First-principles data

When PtMoTe4 in P-1, No. 2 is calculated with r²SCAN+rVV10, the formation energy from the elements is -0.3 eV/atom. We ran r²SCAN+U+rVV10 on GaSnF7 in P-1, No. 2 and found that its density ρ is 5.12 g/cm³. We ran r²SCAN+rVV10 on ZrWMoO7 in P21, No. 4 and found that its V/N is 12 Å3/atom. We ran r²SCAN+rVV10 on Mg10MnBi6Te2 in P3m1, No. 156 and found that its maximum magnetic moment on an individual atom is 4.38 μB, its net magnetization is 0.00 T, its abs((N_↑ − N_↓)/(N_↑ + N_↓)) at EF is 0.00 % and its energy advantage of parallel spin alignment over the best alternative arrangement is -57 meV per magnetic atom.